Calculated properties

Calculations on the reaction AsH3(g) → AsH2* + H* (dissociative adsorption) at the two atoms of one dimer (bare Si and bare Si) on clean Si(001)-2×1, with one Sn atom in the nearest like top site that isn't bonded to the site (2.36 nm² cell) with transition-state theory on RPBE//r2SCAN+rVV10 (remark: r2SCAN+rVV10 missed its lab check on barriers; the adsorbed state is at another site) yield a log10 of the rate constant of crossing the barrier in s⁻¹ (from the adsorbed state, 400 °C) of 8.6, a log10 of the rate constant of crossing the barrier in s⁻¹ (from the adsorbed state, 600 °C) of 9.5, a log10 of the rate constant of crossing the barrier in s⁻¹ (from the adsorbed state, 800 °C) of 10.1 and a log10 of the rate constant of crossing the barrier in s⁻¹ (from the adsorbed state, 1000 °C) of 10.5.
With HSE, we obtain for N on O's site next to a vacancy of O in wurtzite ZnO [P63mc] (in its lowest form at each charge) (remark: its two charges lie on unlike sites or axes; not checked against measurements) a transition level above the valence band top at a hydrostatic volume change of -1.5% (+1/-1) of 2.054 eV, a transition level above the valence band top at a hydrostatic volume change of +1.5% (+1/-1) of 2.311 eV, a transition level above the valence band top at -2% biaxial strain in the (001) plane (+1/-1) of 1.948 eV, a transition level above the valence band top at +2% biaxial strain in the (001) plane (+1/-1) of 2.424 eV, a transition level above the valence band top at -1% strain under uniaxial stress along [100] in the most favourable orientation (+1/-1) of 2.138 eV and a transition level above the valence band top at +1% strain under uniaxial stress along [100] in the most favourable orientation (+1/-1) of 2.207 eV.
Calculations on gaseous Ir(iPr-amd)(chd) (chd: 1,3-cyclohexadiene, iPr-amd: N,N'-diisopropylacetamidinato) with ωB97M-V//PBE0-D3(BJ) yield a ground-state spin multiplicity of 1.
Calculations on the reaction CHNH* → CNH* + H* on Co/Si-terminated CoSi(100) with harmonic transition-state theory on rev-vdW-DF2 (remark: this method missed its lab check on barriers) yield a log10 of the forward rate constant in s⁻¹ (200 °C) of 6.1, a log10 of the forward rate constant in s⁻¹ (300 °C) of 7.6, a log10 of the forward rate constant in s⁻¹ (400 °C) of 8.7 and a log10 of the backward rate constant in s⁻¹ (300 °C, per site at unit coverages) of 6.8.
Calculations on interstitial N (N_i) diffusion in HZO [Pc] (an ordered alloy, path: the lowest for long-range travel along one line, charge -3) with HSE (remark: not checked against measurements) yield a migration barrier of 1.29 eV.
Calculations on antipolar orthorhombic (Pbca) ZrO2 with Al on 3.12% of the cation sites, Y on 3.12% of the cation sites and compensating vacancies on 1.56% of the O sites (stress-free, one quasi-random Zr30AlYO63 cell) with r2SCAN+rVV10 (remark: not checked against measurements) yield a shortest edge of the pseudocubic cell of 5.036 Å, a middle edge of the pseudocubic cell of 5.091 Å and a longest edge of the pseudocubic cell of 5.251 Å.
Calculations on O-deficient, Sc-doped monoclinic Hf0.25Zr0.75O2 (P21/c), 6.25% of cation sites holding Sc and 1.56% of O sites empty for charge neutrality (zero pressure, one Zr23Hf7Sc2O63 SQS) with r²SCAN (remark: not checked against measurements) yield a mean optical permittivity of 4.73.
With r2SCAN+rVV10, we obtain for the reaction Ru(dmbd)(CO)3 → Ru(dmbd)(CO)2* + CO* (Ru(dmbd)(CO)3 = tricarbonyl(2,3-dimethylbutadiene)ruthenium) at a full inhibitor layer of pyridine (bound by pyridine → C5H4N* + ½ H2; 4.7 per nm²), less one molecule per cell, on clean copper (111) surface (slab cell with a surface area of 1.48 nm²) (remark: an unconfirmed saddle) a Bader charge of the reacting Cu atom at the transition state of -0.01 e, a Bader charge of the reacting Ru atom at the transition state of 0.81 e and a Bader charge of the reacting C atom at the transition state of 0.89 e.
With DD-PBE0 on HSE06 geometries, we obtain for substitutional F in diamond (carbon) (spin-1/2 defect with charge +2 in a roughly C_3v configuration) a net spin on all the C atoms of 0.94 electrons and a net spin on all the F atoms of 0.06 electrons.
With TASK on r2SCAN geometries, we obtain for ZnO (P63mc) with Cd on 6.25% of the Zn sites (2.6×10²¹ cm⁻³) (periodic array of neutral dopants, at the undoped r2SCAN lattice, no spin-orbit coupling) (remark: not checked against measurements) a band velocity relative to the undoped band's (corrected for the array's band folding, conduction band, at the level that one electron per dopant would reach) of 0.99, a spectral weight kept by the unfolded band (conduction band, at the level that one electron per dopant would reach) of 97 %, a share of the band on Cd (conduction band, at the level that one electron per dopant would reach) of 7.6 % and a share of the band on the replaced atom before doping (conduction band, at the level that one electron per dopant would reach) of 2.7 %.
Calculations on the W_S + V_S pair on opposite faces of a free-standing 2H-WS2 monolayer with HSE (remark: such values missed their lab check) yield a transition level above valence band (+2/+1) of -0.48 eV, a transition level below conduction band (+2/+1) of 2.84 eV, a transition level relative to the vacuum level (+2/+1) of -6.59 eV, a transition level above valence band (+1/0) of 0.60 eV, a transition level below conduction band (+1/0) of 1.76 eV and a transition level relative to the vacuum level (+1/0) of -5.51 eV.
Calculations on an O atom (bonded to 1 In, 1 Ga and 1 Zn at 1.83 to 2.22 Å) in amorphous InGaZnO_x (In/Ga/Zn molar ratio 3/2/1) (non-defective cell, melt-quench realization 1) with LAK on r2SCAN geometries (remark: such values missed their lab check; a learned potential made the glass) yield a quadrupole coupling C_Q of ¹⁷O of 5.31 MHz.
Calculations on an In atom (neighbours O at 2.08, 2.10 and 2.24 Å; H at 1.68 Å; nearest metal In at 3.37 Å; 1.68 Å from the defect) at an O vacancy holding one H (charge 0; as H on metal; the missing O was bonded to 2 In and 1 Zn; nearest metals In at 1.9 Å, In at 2.3 Å, Zn at 2.4 Å, In at 3.2 Å and Zn at 3.3 Å) in a-InGaZnO4 (low density, 5.53 g/cc) with LAK on r2SCAN geometries (remark: not checked against measurements; a learned potential made the glass; the isotropic part lacks core polarization; this form is never the stable one in HSE06) yield an isotropic ¹¹⁵In hyperfine coupling of -235 MHz, a principal ¹¹⁵In hyperfine value (smallest in size) of -221 MHz, a principal ¹¹⁵In hyperfine value (middle in size) of -239 MHz and a principal ¹¹⁵In hyperfine value (largest in size) of -245 MHz.
Calculations on oxygen vacancy in 4:2:3 amorphous In-Ga-Zn oxide (In:Ga:Zn cation ratio) with DD-PBE0 (remark: a learned potential made the glass; not checked against measurements; in r2SCAN it would probably ionise first at most sites; a larger cell would probably lower r2SCAN's barrier at most sites) yield a standard deviation over sites of the lowest single-hop barrier (charge 0, the vacancy moves) of 0.44 eV.
With HSE, we obtain for a B atom occupying an Al lattice site next to a Li atom occupying an Al lattice site in w-aluminum nitride (most stable configuration of each charge state) (remark: not checked against measurements) a transition level above valence band (0/-1) of 1.16 eV, a pressure coefficient of the transition level's height above the valence band (0/-1) of 0 meV/GPa and a pressure coefficient of the transition level's depth below the conduction band (0/-1) of 44 meV/GPa.
Calculations on amorphous indium gallium zinc oxide (In:Ga:Zn = 5:1:3 in atomic ratio) with interstitial oxygen (at a site where it rests at charge 0 as a peroxide ion, with O bonded to Zn at 2.02 Å, Zn at 2.10 Å, In at 2.23 Å, and O bonded to Zn at 2.00 Å, In at 2.31 Å) with r²SCAN (remark: a learned potential made the glass; not checked against measurements, and a related check on crystals missed; the RPA puts such levels lower in energy; one site in one model) yield a transition level below conduction band (0/-2) of 0.71 eV.